Compound, Symmetry, Functional, net magnetization [μB/atom]
O, P42/mnm, rev-vdW-DF2, 1.0